Calculated properties

compound  space group  method  result
Sb2GaN2As  P3m1  PBEsol  elastic constant C33 124.1 GPa; elastic constant C44 39.49 GPa; polycrystalline Poisson's ratio ν (Hill average) 0.351; vL (polycrystal) 4.318 km/s; shear sound speed (polycrystalline) 2.069 km/s; Debye temperature from elastic constants 261.2 K
BaCa2Bi2  #164  r2SCAN  elastic constant C33 40.21 GPa; elastic constant C44 22.87 GPa; highest Γ-point phonon frequency of the simulation cell 172.8 cm^-1; polycrystalline Poisson's ratio ν (Hill average) 0.253; vL (polycrystal) 3.171 km/s; shear sound speed (polycrystalline) 1.825 km/s